Calculated properties

HSE06 predicts that B on P's site in zinc-blende AlP (F-43m) has a dNN(B–Al) at q = +1 of 2.15 Å and an off-centre displacement of the B atom at charge +1 of 0.52 Å.